First-principles data

Compound, Space group, Case, Theory, Remark, Result
amorphous SiO₂ film surface with an areal OH density of 4.1/nm², -, "reaction [C2H3O2]* + Ru(chd)(CO)3 → [C2H3O2]Ru(chd)(CO)2* + CO (Ru(chd)(CO)3 = tricarbonyl(1,3-cyclohexadiene)ruthenium) at a full inhibitor layer of acetic acid (bound by AcOH + OH* → C2H3O2* + H2O; 3.4 per nm²), less one molecule per cell,, 1.45 nm² cell, gas at 10 Pa", transition-state theory on rev-vdW-DF2//r²SCAN+rVV10, "not checked against measurements; from a constrained structure, not a true saddle; one patch of a glass that a learned potential made; the slab has a lower form; with estimated vibrations", "log10 of the net rate per site in s⁻¹, ignoring competing reactions (150 °C) -14.5; log10 of the net rate per site in s⁻¹, ignoring competing reactions (250 °C) -11.7; log10 of the net rate per site in s⁻¹, ignoring competing reactions (350 °C) -9.8"
monoclinic indium gallium zinc oxide (InGaZnO₄), P2/m, "W atom occupying an In lattice site, Ga and Zn ordered in rows, charge +3, on the In site with 6 O at 2.15 to 2.21 Å, atom: W with 6 O at 1.87 to 2.04 Å, part of the defect", PBEsol ΔSCF on r²SCAN geometries, "such values missed their lab check, which had only other elements; less sure, as charge may have moved towards the hole", core-level W 4f binding-energy shift (relative to W on Ga's site at charge +3) -0.39 eV